First-principles data

La2Ir4GaGe3 (space group P-4m2); r²SCAN+SOC; volume: 19 Å³/atom
VMoB2 (space group Cm, no. 8); PET-OMat-S (machine-learned potential); volume: 10 Å³/atom
CuAsO4 (space group C2/m, no. 12); rev-vdW-DF2; volume: 11 Å³/atom
FrKGaAgCl6 (space group F-43m, no. 216); DFT-HSE06; volume: 27 Å³/atom
CaTiPb2O6 (space group F-43m, no. 216); SevenNet-0 (machine-learned potential); volume: 14 Å³/atom
Sr3Hg2P4 (space group C2/m, no. 12), under biaxial strain of +1% in the (010) plane; DFT-r2SCAN; volume: 25 Å³/atom
double perovskite Ba2MgUO6, under biaxial strain of +2% in the (111) plane; DFT-PBEsol; volume: 15 Å³/atom
ScAgAlSn (space group Pmmm, no. 47); DFT-PBEsol; volume: 19 Å³/atom
Zn4S2SeTe (space group P3m1, no. 156), +1% strain applied along the [0001] axis; DFT-r2SCAN; volume: 23 Å³/atom
Y3NiZn2Al3 (space group P-62m, no. 189), +2% strain applied along the [0001] axis; vdW-DF2; volume: 21 Å³/atom
Co2PtNi2Al5 (space group I4mm, no. 107); MACE-MPA-0 (machine-learned potential); volume: 12 Å³/atom
Zr3Ga4 (space group Immm, no. 71), under biaxial strain of +1% in the (001) plane; MACE-MPA-0 (machine-learned potential); volume: 19 Å³/atom